Crystal & Symmetry & Case & Method & Remark & Mean electron effective mass [m_e] \\
\hline
NaLi3NpO5 & Cm & - & PBEsol & doubtful & 3.50 \\
MgBi2Te4 & No. 166 & sheet, 2-layer & LDA & - & 0.09 \\